DFT results

- reaction Ru(C2H5)Cp(CO)2* → Ru(cyclo[CCHCHCHCH])(C2H5)(CO)2* + H* on Ru(0001) precovered with 3.8 NH per nm², surface cell area 1.59 nm²: r²SCAN+rVV10//rev-vdW-DF2 (remark: the same calculation in rev-vdW-DF2 missed its lab check on clean surfaces' barriers; the barrier may be too high, as the path starts above the reactants' lowest state) reaction barrier measured from the adsorbed reactant 0.47 eV, transition-state energy relative to the gas-phase reactant -2.29 eV, change in transition-state energy from the clean surface, with both energies relative to the gas 0.88 eV